Tl5I2Br3 [C2/m] / r²SCAN+rVV10 / splitting of the top two valence bands: 0.45 eV
SrNb6O16 [Amm2] / DFT-r2SCAN / splitting of the top two valence bands: 0.09 eV
C<sub>10</sub>H<sub>16</sub>N<sub>2</sub>O<sub>8</sub>Pd [P1] / r²SCAN+rVV10 / splitting of the top two valence bands: 0.17 eV
scheelite lutetium orthoniobate / DFT-r2SCAN / splitting of the top two valence bands: 0.00 eV
Zn<sub>2</sub>AuInS<sub>4</sub> [I-42m] / DFT-r2SCAN / splitting of the top two valence bands: 0.00 eV
C<sub>28</sub>H<sub>8</sub>F<sub>10</sub>S<sub>4</sub> [P-1] / r²SCAN+rVV10 / splitting of the top two valence bands: 0.76 eV
tin oxalate (SnC<sub>2</sub>O<sub>4</sub>) [C2/c] / r²SCAN+rVV10 / splitting of the top two valence bands: 0.33 eV
Nb3O7F [Cm] / DFT-r2SCAN / splitting of the top two valence bands: 0.08 eV
Rb<sub>2</sub>BaHg<sub>2</sub>S<sub>4</sub> [C2/m] / r²SCAN+rVV10 / splitting of the top two valence bands: 0.00 eV
YP<sub>7</sub> [P2<sub>1</sub>/c] / DFT-r2SCAN / splitting of the top two valence bands: 0.00 eV
C<sub>3</sub>H<sub>5</sub>N [Pnma] / r²SCAN+rVV10 / splitting of the top two valence bands: 0.00 eV
GaPO<sub>4</sub>·H<sub>2</sub>O [C2/c] / DFT-r2SCAN / splitting of the top two valence bands: 0.18 eV
KPaTeO<sub>6</sub> [P-31c] / DFT-r2SCAN / splitting of the top two valence bands: 0.00 eV
GeSiON<sub>2</sub> [Cm] / DFT-r2SCAN / splitting of the top two valence bands: 0.36 eV
AlAsTe [P2<sub>1</sub>3] / DFT-r2SCAN / splitting of the top two valence bands: 0.00 eV
AuGaI<sub>4</sub> [I-4] / r²SCAN+rVV10 / splitting of the top two valence bands: 0.00 eV
Ca<sub>2</sub>YAgS<sub>4</sub> [P2/m] / DFT-r2SCAN / splitting of the top two valence bands: 0.18 eV
CsRb3Ag2P2 [Pm] / r²SCAN+rVV10 / splitting of the top two valence bands: 0.34 eV
C<sub>12</sub>H<sub>22</sub>N<sub>4</sub> [P-1] / r²SCAN+rVV10 / splitting of the top two valence bands: 0.92 eV
Sr<sub>4</sub>Rh<sub>2</sub>HfO<sub>9</sub> [P321] / DFT-r2SCAN / splitting of the top two valence bands: 0.00 eV
KTaTeO6 [P-31c] / DFT-r2SCAN / splitting of the top two valence bands: 0.00 eV
Fr<sub>3</sub>Sr<sub>2</sub>F<sub>7</sub> [I4/mmm] / DFT-r2SCAN / splitting of the top two valence bands: 0.00 eV
KPa<sub>2</sub>O<sub>5</sub>F [P4/mmm] / DFT-r2SCAN / splitting of the top two valence bands: 0.00 eV
Li<sub>2</sub>IrAgH<sub>6</sub> [P-3m1] / DFT-r2SCAN / splitting of the top two valence bands: 0.00 eV
AlPSe<sub>3</sub> [C2/m] / r²SCAN+rVV10 / splitting of the top two valence bands: 0.10 eV
Li<sub>4</sub>BiSc<sub>3</sub>S<sub>8</sub> [R-3m] / DFT-r2SCAN / splitting of the top two valence bands: 0.83 eV
Al3BC [P63/mmc] / DFT-r2SCAN / splitting of the top two valence bands: 0.00 eV
TlHg<sub>5</sub>Cl<sub>11</sub> [C2/m] / r²SCAN+rVV10 / splitting of the top two valence bands: 0.10 eV
tetragonal terbium digermanate / DFT-r2SCAN / splitting of the top two valence bands: 0.00 eV
C<sub>16</sub>H<sub>22</sub>N<sub>2</sub>O<sub>5</sub> [P1] / r²SCAN+rVV10 / splitting of the top two valence bands: 0.32 eV
C<sub>16</sub>H<sub>12</sub>Cl<sub>3</sub>NO<sub>3</sub> [P-1] / r²SCAN+rVV10 / splitting of the top two valence bands: 0.09 eV
C8H17NSSi [P-1, triclinic] / r²SCAN+rVV10 / splitting of the top two valence bands: 0.03 eV